Computed values

When N_O (next to 2 Cu) in CuYO3 [#57] (1 in 24) is calculated with DFT-r2SCAN, the total spin magnetic moment of the cell is 1 Bohr magnetons and the maximum local spin moment is 0.682 Bohr magnetons. When Y_Gd in zircon-type VGdO4 (1 in 6) is calculated with DFT-PBEsol, the total spin magnetic moment of the cell is 35 Bohr magnetons and the maximum local spin moment is 6.875 Bohr magnetons.